DFT results

Calculations on Ta3AgSi in Cm, No. 8 with r2SCAN yield an average volume per atom of 17 A^3/atom.
Calculations on Si2S5 in P1, No. 1 with r2SCAN+rVV10 yield an average volume per atom of 24 A^3/atom.
Calculations on FeCrV2O8 in P1, No. 1 with r2SCAN+U yield a bulk modulus B0 of 139 GPa.
Calculations on TaV5C3(10-1) in C2/m, No. 12 with r2SCAN yield an electron work function of 3.5 eV.
Calculations on CuHfF2 in P1, No. 1 with r2SCAN (remark: the magnetic order is undecided) yield a maximum local moment m_max of 0.29 Bohr magnetons, a volume magnetization μ0M of 0.04 T and an unsigned degree of spin polarisation at EF of 15 %.
With r2SCAN, we obtain for Cu2AgSn in Pmmn, No. 59 an average volume per atom of 16 A^3/atom.
With HSE06, we obtain for Cd3IrO6 in R-3c, No. 167 a calculated minimum direct band gap of 1.83 eV.
Calculations on MnTi2O6 in I41/amd, No. 141 with HSE06 yield an elastic modulus E at the HSE06 level of 184 GPa, a modulus of rigidity from HSE06 of 68 GPa, a bulk modulus calculated with the HSE06 hybrid functional of 205 GPa and an E/ρ of 44.1 GPa cm³/g.
Calculations on Cu4WSe5 in I4/mmm with r2SCAN+rVV10 yield a calculated density of 7.35 g cm⁻³, a formation energy ΔEcp relative to the most competing phases of 260 meV per atom, a cohesive energy per atom of 3.90 eV atom⁻¹ and a N(EF) of 0.55 per eV per atom.
Calculations on V2MoS6 in P3m1 with r2SCAN+rVV10 yield a ΔEf of -1.0 eV atom⁻¹.
Calculations on CrAu7Bi in P2/m, No. 10 with r2SCAN yield a calculated density of 15.86 g cm⁻³, a formation energy ΔEcp relative to the most competing phases of 17 meV per atom, a cohesive energy per atom of 3.33 eV atom⁻¹ and a N(EF) of 0.31 per eV per atom.
With r2SCAN, we obtain for Li2Mn2GaTe5(1-11) in P1, No. 1 a specific surface energy of 0.3 J/m².